DFT results

Compound; System; Functional; Remark; Result
clean C54 TiSi2(001) surface; "F atom (bonded to Ti of the surface; one of 3 alike) of reacted hexafluorobutadiene (split into C4F3 (on Si and Ti) and 3 × F (on Ti)), areal coverage of 0.64 per square nanometer"; r2SCAN ΔSCF on r2SCAN+rVV10 geometries; "not checked against measurements; the thin slab distorts; the surface is metastable, as it has a lower form; other products may be lower"; "F 1s binding energy plus the adsorbate-free surface's work function, minus the 1s binding energy of F bonded to C in gaseous C4F6 at 1.31 Å from its heavy neighbor -7.49 eV; initial-state part of the F 1s shift (relative to F bonded to C in gaseous C4F6, 1.31 Å from its heavy neighbour, after adding the adsorbate-free surface's work function) -3.84 eV; final-state (screening) part of the F 1s shift (relative to F bonded to C in gaseous C4F6, 1.31 Å from its heavy neighbour, after adding the adsorbate-free surface's work function) -3.65 eV"
clean Ru(0001) surface; "F atom (bonded to 3 Ru of the surface; one of 3 alike) of reacted ClF3 (split into Cl (on Ru) and 3 × F (on Ru)), areal coverage of 0.99 per square nanometer"; PBEsol ΔSCF on r2SCAN+rVV10 geometries; "not checked against measurements; other products may be lower"; F 1s XPS chemical shift (work function of the adsorbate-free surface added) from the average of the chemically distinct F atoms bonded to Cl in gas-phase ClF3 -4.66 eV
clean Cu(111) surface; "F atom (bonded to 3 Cu of the surface; one of 2 alike) of reacted F2 (split into 2 × F (on Cu)), areal coverage of 1.14 per square nanometer"; PBEsol ΔSCF on r2SCAN+rVV10 geometries; "not checked against measurements; other products may be lower"; F 1s binding energy shift relative to F bonded to F in gas-phase F2, after adding the work function of the adsorbate-free surface -8.80 eV
sinoite (disilicon dinitride oxide); F–N complex (FO–NO), charge 0, atom: F with 2 Si at 1.78 Å, part of the defect; r2SCAN ΔSCF; such values missed their lab check, which had only other elements; "F 1s binding energy minus that of fluorine substituting for oxygen in charge state +1 -0.69 eV; F 1s BE shift due to initial-state effects, relative to the F-on-O defect at q = +1 -0.67 eV; final-state relaxation contribution to the F 1s BE shift (reference: F on the O sublattice at charge +1) -0.02 eV"
alpha-alumina; C–F complex (CAl–FO), charge +2, atom: F with 3 Al at 1.85 to 2.13 Å, part of the defect; PBEsol ΔSCF on r2SCAN geometries; such values missed their lab check, which had only other elements; F 1s binding energy minus that of fluorine substituting for oxygen in charge state +1 -0.08 eV
dried a-SiO2 with strained, exposed Si atoms and 1.4 free OH groups per nm²; "F atom (bonded to Si of the surface; level with the adsorbate-free surface's top heavy atom) of reacted F2 (split into 2 × F (on Si)), areal coverage of 0.69 per square nanometer"; r2SCAN ΔSCF on r2SCAN+rVV10 geometries; "not checked against measurements; one small patch, and a learned potential made the glass; the surface is metastable, as it has a lower form; other products may be lower"; "F 1s BE shift (reference: F attached to F in F2 vapor) -4.46 eV; F 1s XPS shift, initial-state part (ref. F bonded to F in F2 gas) -3.09 eV; core-hole screening component of the F 1s XPS shift relative to F-bonded F in gaseous F2 -1.37 eV"
hydroxylated anatase TiO2(001) at a terminal OH coverage of 4.7 nm⁻²; "F atom (in C2F3O2; bonded to C; one of 3 alike) of the adsorbed product of the step OH* + CF3COOH → O2CCF3* + H2O, areal coverage of 0.78 per square nanometer"; HSE06 ΔSCF on r2SCAN+rVV10 geometries; "not checked against measurements; the real surface's full reconstruction is left out; the product may have lower forms"; chemical shift ΔE_b of the fluorine 1s binding energy relative to fluorine bonded to carbon in CF3COOH vapour -1.19 eV
clean Mo(110) surface; F atom (bonded to 3 Mo of the surface) of reacted CF2 (split into CF (on Mo) and F (on Mo)), areal coverage of 0.89 per square nanometer; PBEsol ΔSCF on r2SCAN+rVV10 geometries; "not checked against measurements; other products may be lower"; F 1s binding energy shift relative to F bonded to C in gas-phase CF2 (work function of the adsorbate-free surface added) -6.06 eV